[transition-state theory on rev-vdW-DF2//r²SCAN+rVV10] a-SiO2 with a surface OH coverage of 4.1 per nm², reaction [CH3O3S]* + Hf(NMe2)4 → NMe2* + [CH3O3S]Hf(NMe2)3 (Hf(NMe2)4 = tetrakis(dimethylamido)hafnium) at a full inhibitor layer of methanesulfonic acid (bound by MeSO3H + OH* → CH3SO3* + H2O; 3.4 per nm²), less one molecule per cell,, A = 1.45 nm², P = 10 Pa (remark: not checked against measurements; a higher saddle may lie on the way; an unconfirmed saddle; one patch of a glass that a learned potential made; the slab has a lower form; with estimated vibrations): lg(k/s⁻¹) for the reaction starting from the adsorbed state, 250 °C = 11.0
[r²SCAN on r²SCAN+rVV10 geometries] bare Rh(111), C atom (bonded to 3 H and C; 3.4 Å above the adsorbate-free surface's top heavy atom; one of 3 alike) of intact adsorbed Si(OEt)4, coverage 1.01 per nm² (remark: the hole is probably overscreened in this small cell): Bader charge of C with the core hole (hole charge included) = -1.10 e, ΔN_Bader of the adsorbate (core-hole state minus ground state, overestimates charge transfer) = 0.40
[rev-vdW-DF2//r²SCAN+rVV10] clean (111) surface of copper, bis(cyclopentadienyl)ruthenium adsorbed on a full inhibitor layer of 3-hexyne (bound by hexyne → C6H9* + ½ H2; 2.7 per nm²), simulation cell cross-section 1.48 nm² (remark: not checked against measurements): molecular ΔE_ads (negative for binding) = -0.51 eV
[RPBE on r²SCAN+rVV10 geometries] W/o-Hf0.5Zr0.5O2/W stack in short circuit ((001)-oriented Pca2_1 film, (110)-oriented metal), 8 cation planes thick, ordered alloy, bcc W strained to fit the film, abrupt single-domain model, polarization counted from cubic fluorite, with 1 O added for each outermost cation at its top interface, polarized toward the top interface (remark: not checked against measurements): E⊥ in the film (normal to the film plane, negative if opposing P) = -0.3 MV/cm
[r²SCAN] rock-salt MgO, Ga(i) center, most stable configuration on the diffusion path (remark: a rival form or path lies close; not checked against measurements): isotropic elastic dipole in charge state +3 with the Fermi level at the VBM (positive for lattice expansion) = 31.7 eV
[HSE] β-Si3N4, Fe(Si) center, charge +1, spin 5/2, about Cs symmetry, nucleus: N with 2 Si at 1.74 Å and 1 Fe at 1.85 Å, 1.85 Å from the atom with the most spin (remark: a state with opposed spins is lower; not HSE06's ground state): smallest-magnitude principal value of the ¹⁴N hyperfine tensor = 4.33 MHz, ¹⁴N A-tensor eigenvalue of intermediate magnitude = -4.53 MHz, largest-magnitude principal component of the nitrogen-14 hyperfine interaction = 6.96 MHz, core-polarization contribution to the ¹⁴N isotropic hyperfine coupling constant = 2.14 MHz
[HSE06 + Boltzmann transport with a constant relaxation time] CrB4 (Immm), r2SCAN-optimized geometry with lattice parameters a < b < c (remark: the same calculation in r2SCAN missed its lab check on Hall coefficients for a constant mean free path; the lattice has imaginary phonons at 295 K in one or more functionals; so anisotropic that a polycrystal's value can lie far from the mean): ordinary RH (B ∥ a, B → 0, 295 K) = 14.7 ×10⁻¹⁰ m³/C, ordinary low-field Hall coefficient RH for B ∥ b at 295 K (negative for electrons) = -17.4 ×10⁻¹⁰ m³/C, RH (ordinary, B → 0, B ∥ c, T = 295 K, negative if electron-like) = -58.7 ×10⁻¹⁰ m³/C, ordinary RH at 295 K (low-field limit, directional average, negative if electron-like) = -20.5 ×10⁻¹⁰ m³/C
[DLPNO-CCSD(T)/CBS//B3LYP-D4 plus ωB97M-V/SMD solvation] the aqueous reaction H14F2Si10 (SMILES F[Si]1(F)[SiH]2[SiH2][SiH]3[SiH2][SiH]([SiH2]2)[SiH2][SiH]1[SiH2]3) + H2O → H16F2OSi10 (SMILES O[Si](F)(F)[SiH]1[SiH2][SiH]2[SiH2][SiH2][SiH2][SiH]([SiH2]2)[SiH2]1), undissociated molecules at 1 mol/L in pure water, no explicit solvent (remark: checked against only a few measurements): ΔrG(25 °C) = -74.5 kJ mol⁻¹
[PBE0-D3(BJ)] gaseous [MgBr2]2: dipole moment = 0.02 D, HOMO energy level = -8.15 eV, calculated energy difference between the LUMO and the HOMO = 6.26 eV, zero-point vibrational correction = 13.3 kJ mol⁻¹, S°_298 = 442 J/(mol K), harmonic wavenumber of the most intense infrared absorption = 438 cm⁻¹
[ωB97M-V//ωB97X-D3(BJ)] gas-phase fragmentation of the GeBrI2⁻ anion to Br⁻ and neutral GeI2 (remark: not checked against measurements): reaction energy for dissociation at 0 K = 2.17 eV
[HSE] tetragonal GeO2, Al(Ge) center (remark: the host's gap may be too narrow; not checked against measurements): (1−/0) defect level above the top of the valence band = 0.24 eV, (1−/0) defect level below the bottom of the conduction band = 3.57 eV
[GGA-PBEsol] t-Hf0.5Zr0.5O2:Ga (P42/nmc) with 6.25% Ga on the cation sublattice and 1.56% charge-compensating V_O on the O sublattice, unstressed, disorder represented by a single Hf15Zr15Ga2O63 quasirandom cell (remark: not checked against measurements): pseudocubic short-axis length = 5.048 angstrom, intermediate-length cell edge in the pseudocubic setting = 5.049 angstrom, longest pseudocubic lattice constant = 5.162 angstrom